dried amorphous SiO2, with strained, exposed Si and 1.4 free OH per nm², C atom (bonded to 3 H and Si; C-Si 1.84 Å) of intact adsorbed SiMe3(OEt), coverage 0.69 per nm² by HSE06 ΔSCF on r2SCAN+rVV10 geometries (remark: not checked against measurements; one small patch, and a learned potential made the glass; the surface is metastable, as it has a lower form) => core-level C 1s binding-energy shift (relative to C bonded to 3 H and Si in gaseous SiMe3(OEt), 1.86 Å from its heavy neighbour) 0.20 eV